First-principles data

r²SCAN-D4//ωB97X-D3(BJ) run on gas-phase dissociative ionization e⁻ + AlMe(NCO) → AlMe + NCO⁺ + 2 e⁻ (remark: not checked against measurements) finished: thermochemical threshold Eth(0 K) = 15.73 eV
CCSD(T)//ωB97X-D3(BJ) run on the gas-phase dissociative electron attachment e⁻ + InH2(OH) → InH(OH)⁻ + H (remark: not checked against measurements) finished: thermochemical threshold Eth(0 K) = 1.18 eV
B2GP-PLYP-D3(BJ)//ωB97X-D3(BJ) run on electron-induced fragmentation of a free Mo(CO) molecule into a singly charged molybdenum cation, neutral CO and 2 outgoing electrons (remark: not checked against measurements) finished: thermochemical threshold Eth(0 K) = 7.41 eV
CCSD(T)//ωB97X-D3(BJ) run on gas-phase ion-pair process e⁻ + C2F5Br → CF2Br⁺ + CF3⁻ + e⁻, parent molecule: bromopentafluoroethane (remark: not checked against measurements) finished: thermochemical threshold Eth(0 K) = 10.58 eV
PBE0-D3(BJ)//ωB97X-D3(BJ) run on dissociative electron attachment to gas-phase Al(CF3) giving Al⁻ + CF3 (remark: not checked against measurements) finished: thermochemical threshold Eth(0 K) = 2.35 eV
B2GP-PLYP-D3(BJ)//ωB97X-D3(BJ) run on gas-phase dissociative ionization e⁻ + BCl2(OPh) → BCl2 + OPh⁺ + 2 e⁻ (remark: not checked against measurements) finished: thermochemical threshold Eth(0 K) = 13.48 eV
B2GP-PLYP-D3(BJ)//ωB97X-D3(BJ) run on gas-phase electron-impact dissociative ionization MgO + e⁻ → Mg⁺ + O + 2e⁻ (remark: not checked against measurements) finished: thermochemical threshold Eth(0 K) = 9.77 eV
r²SCAN-D4//ωB97X-D3(BJ) run on electron-induced heterolytic cleavage of gas-phase Sc(SH) into the Sc cation and the SH anion (remark: not checked against measurements; a ground state's spin is unsure; an electronic state is unsure) finished: thermochemical threshold Eth(0 K) = 7.52 eV
CCSD(T)//ωB97X-D3(BJ) run on dissociative electron attachment to gas-phase IF6 yielding F⁻ and IF5 (remark: not checked against measurements) finished: thermochemical threshold Eth(0 K) = -2.48 eV
ωB97M-V//ωB97X-D3(BJ) run on the gas-phase ion-pair formation e⁻ + ZnEt2(OMe2) → ZnEt(OMe2)⁺ + C2H5⁻ + e⁻ (remark: not checked against measurements) finished: thermochemical threshold Eth(0 K) = 8.28 eV
CCSD(T)//ωB97X-D3(BJ) run on Cl-loss channel forming CClI2⁻ in DEA to gaseous CCl2I2 (remark: not checked against measurements) finished: thermochemical threshold Eth(0 K) = 0.45 eV
B2GP-PLYP-D3(BJ)//ωB97X-D3(BJ) run on the gas-phase dissociative ionization e⁻ + SnH2(NMe3) → SnH2 + NMe3⁺ + 2 e⁻ (remark: not checked against measurements) finished: thermochemical threshold Eth(0 K) = 8.81 eV
CCSD(T)//ωB97X-D3(BJ) run on Cl-loss channel forming AlCl⁻ in DEA to gaseous AlCl2 (remark: not checked against measurements) finished: thermochemical threshold Eth(0 K) = 2.81 eV
B2GP-PLYP-D3(BJ)//ωB97X-D3(BJ) run on gas-phase dissociative electron attachment e⁻ + InCl2(NEt2) → InCl(NEt2) + Cl⁻ (remark: not checked against measurements) finished: thermochemical threshold Eth(0 K) = 0.11 eV
B2GP-PLYP-D3(BJ)//ωB97X-D3(BJ) run on the gas-phase dissociative ionization e⁻ + Si(NMe2)3(OH) → Si(NMe2)2(OH) + NMe2⁺ + 2 e⁻ (remark: not checked against measurements; a ground state's spin is unsure; the ion is taken intact, though it has a lower isomer) finished: thermochemical threshold Eth(0 K) = 13.05 eV
B2GP-PLYP-D3(BJ)//ωB97X-D3(BJ) run on gas-phase dissociative ionization e⁻ + GaMe2(OtBu) → GaMe(OtBu)⁺ + CH3 + 2 e⁻ (remark: not checked against measurements) finished: thermochemical threshold Eth(0 K) = 9.32 eV